Calculated properties

r2SCAN gives a (001)-oriented surface of ferruccite (sodium borofluoride) (Cmcm) (3.5 Å film) an average nearest-neighbor distance of 1.562 Å, a geometric slab thickness excluding atomic radii of 2.276 Å and a smallest interatomic separation of 1.395 Å.
PBE gives a (10-10)-oriented surface of AlCHfNb (P-3m1) (11.1 Å film) an average nearest-neighbor distance of 2.348 Å, a geometric slab thickness excluding atomic radii of 9.847 Å and a smallest interatomic separation of 2.130 Å.
PBE predicts that the (100) surface of W3Ge2Si4 (C2/m) (4.0 Å film) has an average nearest-neighbor distance of 2.557 Å, a geometric slab thickness excluding atomic radii of 2.810 Å and a smallest interatomic separation of 2.440 Å.
PBEsol gives a (11-20)-oriented surface of COW2 (P3m1) (7.3 Å film) an average nearest-neighbor distance of 2.012 Å, a geometric slab thickness excluding atomic radii of 6.458 Å and a smallest interatomic separation of 1.924 Å.